Crystal  Space group  System  Theory  Remark  Result
Fe$_4$STe$_3$  P4mm  +1.5% isotropic strain within the (001) plane  rev-vdW-DF2  -  DOS near E$_F$ (about ±0.2 eV) 0.741 states/eV per atom; spin polarization P close to the Fermi level 0.70 %; largest local magnetic moment (spin contribution) 1.887 μB; MAE per atom (> 0 for easy axis) 0.130 meV atom⁻¹; E$_{MCA}$/V (easy axis positive) 1.014 MJ/m³; m$_L$ (most magnetic element) 0.044 μB
C$_4$H$_6$S$_2$  P2$_1$/c  -  r2SCAN+D3(BJ)  -  atomic volume 11.4 Å^3/atom
MoWZr$_2$  P4mm  -  MACE-MPA-0 (machine-learned potential)  -  K$_0$ 153 GPa
NbSc$_2$As$_3$  I4/mmm  -  PBEsol  -  E$_f$ -1.04 eV per atom
Al$_4$InAsPSb$_3$  P1  P1 chemical order, 60% hetero-pairs  r²SCAN  -  calculated bandgap energy 1.08 eV
Sn$_3$Pt$_2$  P2$_1$/m  +1.5% isotropic strain within the (010) plane  CHGNet 0.3.0 (machine-learned potential)  -  ΔE vs. the undeformed cell 0.520 meV atom⁻¹; mean biaxial stress (tension positive) 0.279 GPa
MgHfNi4  F-43m  -  LDA (VWN)  -  DOS near E$_F$ (about ±0.2 eV) 0.687 states/eV per atom
Ga$_3$InTe$_2$Se$_2$  Cm  uniaxial strain ∥ [010]: -3%, transverse dimensions constant  HSE06+D3  -  average nearest-neighbour interatomic distance 2.532 Å; shortest Ga nearest-neighbour distance 2.477 Å; first-shell Ga bond distance (max.) 2.615 Å
Sn$_2$Nb$_6$As  P$\bar{6}$2m  -  HSE06  -  atomic volume 18.4 Å^3/atom
Si$_3$Ge$_4$  C2/m  -  GFN1-xTB (tight binding)  -  harmonic mean of the directional hole effective masses 0.162 m_0
AuSi$_4$Sb$_2$  C2/m  +1% isotropic strain within the (001) plane  PET-OMAD-S (machine-learned potential)  -  atomic volume 21.2 Å^3/atom
La$_5$CdS$_8$  I$\bar{4}$  -  PBEsol  -  lowest q = 0 optical phonon frequency ν$_{opt}$ (minus sign if imaginary) 34.65 cm-1
V$_2$CAs$_2$  R$\bar{3}$m  +0.75% isotropic strain within the (0001) plane  N12  doubtful: the average over energy may be far from the value at the Fermi level itself, and can even change the other way  DOS near E$_F$ (about ±0.2 eV) 0.660 states/eV per atom
InCuSeS  Cc  P1 chemical order, 67% hetero-pairs  r²SCAN  -  a-axis length 8.010 Å; length of lattice vector b 8.006 Å; unit-cell parameter c 6.962 Å; mass per unit volume 5.264 g/cc; average nearest-neighbour interatomic distance 2.381 Å
La$_2$SiBr$_2$  R$\bar{3}$m  -  optB88-vdW  -  calculated minimum direct band gap 0.376 eV
FeCdC$_2$O$_6$  R$\bar{3}$  non-spin-polarized  PBEsol  doubtful: the cells may be in different spin or electronic states, so their differences needn't come from the stated change  E − E$_{FM}$ (reference started ferromagnetic) 586.8 meV per Fe atom